{"compound": "pristine TiN(100) compared to amorphous Si3N4 bearing NH2 (4.3 nm⁻²) and NH (4.3 nm⁻²)", "system": "initial uptake of (2,4-dimethylpentadienyl)(ethylcyclopentadienyl)ruthenium after the inhibitor butanethiol (100 Pa; a full layer wherever it stays), precursor partial pressure 10 Pa", "method": "transition-state theory on rev-vdW-DF2//r2SCAN+rVV10 (no better than guessing on published processes)", "remark": "this method missed its lab check on sticking probabilities; first steps on ideal surfaces, not a film's selectivity; one patch of a glass that a learned potential made; the limits are for a further step that takes 1 s or no time; the slab has a lower form; this approach missed its lab check on selectivity; uptake on Si3N4 may be too low; uptake on TiN(100) is rough", "lower limit of log10 of the uptake rate on TiN(100) over that on Si3N4 at 150 °C": -85.5, "upper limit of the common logarithm of the ratio of the uptake rate on the (100) surface of TiN to that on Si3N4 at 150 °C": -78.3}